{"formula": "hexagonal ZrO", "sg": "P-62m", "case": "+1.8% shear strain between [0001] and [1-100]", "xc": "DFT-LDA", "theoretical band gap [eV]": 0.00}
{"formula": "Co₂FeGa", "sg": "P4/mmm", "case": "on the lattice of Co2FeAl", "xc": "r2SCAN meta-GGA", "remark": "without LO-TO splitting", "highest zone-center phonon frequency [cm⁻¹]": 303}